DFT results

| Formula | Space group | Case | Theory | BSE refractive index at 589 nm | observed |
|---|---|---|---|---|---|
| Al3 Ga1 N4 | P-43m | P = 20 GPa | HSE06+BSE | 2.205 | - |
| Ga4 Mg1 O7 | C2/c | P = 3 GPa | HSE06+BSE | 1.891 | - |
| cubic calcium metasilicate perovskite | - | under uniaxial strain of +2% in the [001] direction, other dimensions fixed | HSE06+BSE | 1.972 | unstrained CaSiO3 (β, wollastonite, P-1): refractive index 1.61 |
| Ba2 O6 Sb1 Sc1 | Fm-3m | (001) plane strained biaxially by +0.75% | HSE06+BSE | 2.151 | - |
| Bi2Te2O7 | C2/m | - | HSE06+BSE | 2.336 | - |
| Bi1 In1 O2 S1 | P4mm | - | HSE06+BSE | 2.906 | - |
| rock-salt ZnO | Fm-3m | +5.4% shear strain between [110] and [001] | HSE06+BSE | 2.237 | unstrained ZnO (P63mc): refractive index 2.008 (298 K) |
| ZnAl2S4 | P-42m | - | HSE06+BSE | 2.410 | - |
| Al2 Ca1 F2 O8 Si2 Sr1 | C2 | (010) plane strained biaxially by -2.25% | G0W0+BSE | 1.706 | - |
| MgTe | Fm-3m | - | G0W0+BSE | 3.127 | - |
| Mg1 S3 Zn2 | P3m1 | P = 1 GPa | HSE06+BSE | 2.470 | - |
| Ca1 Cd1 Se2 | R-3m | fixed CaMgSe2 cell | HSE06+BSE | 2.951 | - |